Calculations on hexagonal Ni2SbTe (space group P-6m2) with DFT-r2SCAN yield a bulk modulus B of 114 GPa.
With DFT-r2SCAN, we obtain for orthorhombic MgAlO(BO3) (space group Ccc2) a bulk modulus B of 99 GPa.
Calculations on tetragonal Ti2NbO6 (titanium niobium oxide) (space group P4_2/mnm) with DFT-r2SCAN yield a bulk modulus B of 227 GPa.
With DFT-PBEsol, we obtain for hexagonal Y2Ge (yttrium germanide) (space group P-62m) a bulk modulus B of 67 GPa.